Computed values

At the Boltzmann equation in r2SCAN level, MgAs2O6 in P-31m (temperature: 300) shows a mean lattice thermal conductivity at 300 K by the Boltzmann equation in r2SCAN of 19.67 W/(m K), a lattice thermal conductivity in its worst direction at 300 K by the Boltzmann equation in r2SCAN of 9.38 W/(m K), a ratio of the best direction's lattice thermal conductivity to the worst's at 300 K by the Boltzmann equation in r2SCAN of 2.64, a mean width of the phonons, as a share of their frequency, at 300 K by the Boltzmann equation in r2SCAN of 0.89 % and a share of the lattice thermal conductivity that is tunnelling between modes at 300 K by the Boltzmann equation in r2SCAN of 1.44 %.

According to Boltzmann equation in r2SCAN, BiRbSn in C222$_1$, #20 (temperature: 300) has a mean lattice thermal conductivity at 300 K by the Boltzmann equation in r2SCAN of 0.27 W/(m K), a lattice thermal conductivity in its worst direction at 300 K by the Boltzmann equation in r2SCAN of 0.25 W/(m K), a ratio of the best direction's lattice thermal conductivity to the worst's at 300 K by the Boltzmann equation in r2SCAN of 1.09, a mean width of the phonons, as a share of their frequency, at 300 K by the Boltzmann equation in r2SCAN of 4.53 % and a share of the lattice thermal conductivity that is tunnelling between modes at 300 K by the Boltzmann equation in r2SCAN of 14.28 %.

According to Boltzmann equation in r2SCAN, rosiaite-type calcium metaantimonate (temperature: 300) has a mean lattice thermal conductivity at 300 K by the Boltzmann equation in r2SCAN of 13.15 W/(m K), a lattice thermal conductivity in its worst direction at 300 K by the Boltzmann equation in r2SCAN of 6.13 W/(m K), a ratio of the best direction's lattice thermal conductivity to the worst's at 300 K by the Boltzmann equation in r2SCAN of 2.71, a mean width of the phonons, as a share of their frequency, at 300 K by the Boltzmann equation in r2SCAN of 0.90 % and a share of the lattice thermal conductivity that is tunnelling between modes at 300 K by the Boltzmann equation in r2SCAN of 2.00 %.

According to Boltzmann equation in r2SCAN, B$_2$Se$_4$Zn in I-4, #82 (temperature: 300, grain: 20) has a mean lattice thermal conductivity at 300 K by the Boltzmann equation in r2SCAN of 12.68 W/(m K), a lattice thermal conductivity in its worst direction at 300 K by the Boltzmann equation in r2SCAN of 11.81 W/(m K), a ratio of the best direction's lattice thermal conductivity to the worst's at 300 K by the Boltzmann equation in r2SCAN of 1.22, a mean width of the phonons, as a share of their frequency, at 300 K by the Boltzmann equation in r2SCAN of 0.60 %, a share of the lattice thermal conductivity that is tunnelling between modes at 300 K by the Boltzmann equation in r2SCAN of 0.65 % and a mean lattice thermal conductivity in r2SCAN at 300 K in grains of 20 nm of 3 W/(m K).

According to Boltzmann equation in r2SCAN+rVV10, In$_2$MgN$_4$Sn in Pmn2$_1$, #31 (temperature: 300, grain: 20) has a mean lattice thermal conductivity at 300 K by the Boltzmann equation in r2SCAN of 46.49 W/(m K), a lattice thermal conductivity in its worst direction at 300 K by the Boltzmann equation in r2SCAN of 44.82 W/(m K), a ratio of the best direction's lattice thermal conductivity to the worst's at 300 K by the Boltzmann equation in r2SCAN of 1.08, a mean width of the phonons, as a share of their frequency, at 300 K by the Boltzmann equation in r2SCAN of 0.34 %, a share of the lattice thermal conductivity that is tunnelling between modes at 300 K by the Boltzmann equation in r2SCAN of 0.21 % and a mean lattice thermal conductivity in r2SCAN with dispersion forces at 300 K in grains of 20 nm of 5.64 W/(m K).

At the Boltzmann equation in r2SCAN level, MgS$_2$Zn in I-42d, #122 (temperature: 300) shows a mean lattice thermal conductivity at 300 K by the Boltzmann equation in r2SCAN of 14.72 W/(m K), a lattice thermal conductivity in r2SCAN at 300 K in the worst direction of 14.4 W/(m K), a ratio of the best direction's lattice thermal conductivity to the worst's at 300 K by the Boltzmann equation in r2SCAN of 1.07, a mean width of the phonons, as a share of their frequency, at 300 K by the Boltzmann equation in r2SCAN of 1.02 % and a share of the lattice thermal conductivity that is tunnelling between modes at 300 K by the Boltzmann equation in r2SCAN of 1.35 %.

According to Boltzmann equation in r2SCAN, As$_4$Cd$_2$MgZn in P2$_1$, #4 (temperature: 300) has a mean lattice thermal conductivity at 300 K by the Boltzmann equation in r2SCAN of 1.53 W/(m K), a lattice thermal conductivity in its worst direction at 300 K by the Boltzmann equation in r2SCAN of 1.32 W/(m K), a ratio of the best direction's lattice thermal conductivity to the worst's at 300 K by the Boltzmann equation in r2SCAN of 1.33, a mean width of the phonons, as a share of their frequency, at 300 K by the Boltzmann equation in r2SCAN of 3.27 % and a share of the lattice thermal conductivity that is tunnelling between modes at 300 K by the Boltzmann equation in r2SCAN of 10.19 %.

At the Boltzmann equation in r2SCAN level, ZrTa2O7 in C2 (temperature: 300) shows a mean lattice thermal conductivity at 300 K by the Boltzmann equation in r2SCAN of 8.09 W/(m K), a lattice thermal conductivity in r2SCAN at 300 K in the worst direction of 3.57 W/(m K), a ratio of the lattice thermal conductivity in r2SCAN at 300 K in the best direction to that in the worst of 2.9, a mean width of the phonons, as a share of their frequency, in r2SCAN at 300 K of 2.5 % and a share of the lattice thermal conductivity that is tunnelling between modes at 300 K by the Boltzmann equation in r2SCAN of 6.70 %.